We ran r2SCAN meta-GGA on Rb6NiGe2O8 in P-1, No. 2 and found that its net magnetic moment μ is 0.00 μ_B/atom.